[r²SCAN+rVV10] SiO2(101) (α-cristobalite, single SiOH: 4.9 nm⁻²), C atom (in a molecule with no bond to the surface; bonded to 2 H and 2 C; C-C 1.53 Å) of intact adsorbed BuPO3H2, coverage 0.61 per nm²: d_C-H = 1.09 Å, perpendicular height above the outermost heavy atom of the adsorbate-free substrate = 3.9 Å